## 4Hb-tantalum diselenide in P63/mmc, Ru-on-Ta substitution (Ru_Ta) (site 2 of 2), 1 out of 12
HSE06+D3(BJ) results
energy of substitution: 0.6 eV

## AlBNP in Pmc21, O substituting for N, 1 in 8
r2SCAN+D3(BJ) results
energy of substitution: -1.0 eV

## AlLa4Sn3 in Pmm2, Cd-on-Al substitution (Cd_Al), 1 out of 4
HSE results
remark: doubtful: it includes the strain energy of another functional's geometry
energy of substitution: 0.4 eV

## Cu2Pt3 in P-3m1, Zn-on-Cu substitution (Zn_Cu), 1 out of 14
HSE results
energy of substitution: -1.1 eV

## La8P3SbTe4 in R-3m, Se-on-P substitution (Se_P), 1 out of 6
vdW-DF results
remark: doubtful: it includes the strain energy of another functional's geometry
energy of substitution: -0.5 eV

## Al3Ru2 in I4/mmm, As-on-Ru substitution (As_Ru), 1 out of 10
PET-OMat-S (machine-learned potential) results
energy of substitution: 2.1 eV

## C5Mo4SiW2 in P3m1, Sn-on-Si substitution (Sn_Si), 1 out of 4
HSE results
energy of substitution: 2.3 eV

## AuPt4Sn in P21/m, Al-on-Pt substitution (Al_Pt) (next to 1 Au, 10 Pt and 1 Sn), 1 out of 16
DFT-LDA results
remark: doubtful: it includes the strain energy of another functional's geometry
energy of substitution: -2.1 eV

## BaCu2O2 in I41/amd, Sr-on-Ba substitution (Sr_Ba), 1 out of 6
r²SCAN results
energy of substitution: -0.1 eV

## kesterite-type CZTSe, Na-on-Cu substitution (Na_Cu) (site 2 of 2), 1 out of 10
HSE results
energy of substitution: -1.0 eV

## pentatitanium trisilicide in P63/mcm, Na-on-Si substitution (Na_Si), 1 out of 12
HSE results
energy of substitution: 6.2 eV

## RbCl in R3m, Ba substituting for Rb (site 1 of 2), 1 in 14
PBEsol+D3(BJ) results
remark: doubtful: it includes the strain energy of another functional's geometry
energy of substitution: 0.9 eV